First-principles data

According to HSE, the point defect Pd_{Al} in alpha-alumina (R3̄c, No. 167) (charge 0, spin 1/2, about C1 symmetry, nucleus: O with 4 Al at 1.83 to 2.01 Å, 4.24 Å from the atom with the most spin) has a smallest-magnitude principal value of the ¹⁷O hyperfine tensor of -3.31 MHz, an intermediate-magnitude principal value of the ¹⁷O hyperfine tensor of -3.40 MHz, a ¹⁷O A-tensor eigenvalue of largest magnitude of -7.03 MHz and a core-polarisation term of the isotropic ¹⁷O HFCC of 0.84 MHz.
At the HSE level, Al on Zr's site next to Al on Zr's site in monoclinic ZrO2 (P21/c) (charge -1, spin 1/2, about C1 symmetry, nucleus: O with 1 Al at 1.92 Å and 1 Zr at 2.22 Å, with the most spin) (remark: this charge is never the stable one) shows a smallest-magnitude principal value of the ¹⁷O hyperfine tensor of 57.8 MHz, an intermediate-magnitude principal value of the ¹⁷O hyperfine tensor of 59.0 MHz, a ¹⁷O A-tensor eigenvalue of largest magnitude of -293 MHz and a core-polarisation term of the isotropic ¹⁷O HFCC of 101 MHz.